First-principles data

According to CCSD(T)//ωB97X-D3(BJ), the gas-phase dissociative ionization e⁻ + SnEt → Sn + C2H5⁺ + 2 e⁻ (remark: not checked against measurements; an atom's spin-orbit lowering may be too small) has a thermodynamic energy threshold E_thr at 0 K of 10.13 eV.

According to ωB97M-V/SMD//B3LYP-D4 with no outer waters, the aqueous conversion of [Cu(C3H4N2)(OH)(H2O)3]⁺ (square pyramidal, doublet, ligand bound by 1 ring N, protonated at ring N) to [Cu(C3H4N2)(OH)(H2O)2]⁺ (square planar, doublet, ligand bound by 1 ring N, protonated at ring N) (balanced by liquid water; ligand, in any protonation state: pyrazole) (remark: not checked against measurements) has a standard free energy change ΔG° at 25 °C of 5.1 kJ/mol.

According to rev-vdW-DF2//r²SCAN+rVV10, the etch step (*N)2(*NH)Si(OCH3) + HF(g) + H2O(g) → (*N)2(*NH)SiF + CH3OH(g) + H2O(g) (HF replacing OCH3, with H2O as the proton's relay) on β-Si3N4(0001) with 6.0 NH2 and 6.0 NH per nm² (1.50 nm² cell) (remark: not checked against measurements) has a ΔE_ads of the co-adsorbed reactant pair (negative if favorable) of -1.26 eV, a reaction energy from separated reactants to separated products of -0.45 eV, a reaction energy ΔEr (free reactants to adsorbed products, desorption excluded) of -1.30 eV and a desorption energy E_des of both gas-phase products of 0.85 eV.

According to r²SCAN, a free-standing 1.33 nm thick (111) film of Ir (space group Fm-3m) (6 atomic layers) has a density of states at the Fermi level of 1.08 states/(eV atom).

At the ωB97M-V//ωB97X-D3(BJ) level, the gas-phase electron-impact dissociative ionization e + NiCl(OH) → Ni(OH)⁺ + Cl + 2e (remark: not checked against measurements) shows a thermodynamic energy threshold E_thr at 0 K of 12.55 eV.

At the HSE06 on r²SCAN+rVV10 geometries level, halite-structured GaN with a cation-site Be occupancy of 6.25% and compensating nitrogen vacancies making up 2.08% of the N sublattice (stress-free, one quasi-random Ga45Be3N47 cell) (remark: the same calculation in r2SCAN+rVV10 missed its lab check) shows an energy relative to the wurtzite phase of 878.7 meV per formula unit.

At the scalar-relativistic r²SCAN level, an isolated pair of neutral Mn and Ta atoms (lowest electronic state found, the interaction energy over the bare nuclei's repulsion) (remark: not checked against measurements) shows a screening function at r = 0.3 Å of 0.115, a screening function at r = 0.35 Å of 0.0889, a screening function at r = 0.4 Å of 0.0688, a screening function at r = 0.45 Å of 0.0537, a screening function at r = 0.5 Å of 0.0425 and a screening function at r = 0.6 Å of 0.0275.

According to r²SCAN on r²SCAN+rVV10 geometries, a surface Cu atom (bonded to 9 Cu, and to Mo of the adsorbate; 0.1 Å below the adsorbate-free surface's top heavy atom) beside reacted MoOCl4 (split into Cl3MoO (on Cu) and Cl (on Cu)) on clean (111) surface of copper (coverage 1.14 per nm²) (remark: other products may be lower) has a Bader atomic charge q(Cu) in the electronic ground state of -0.17 e and a Bader charge of Cu with the core hole (hole charge included) of 0.32 e.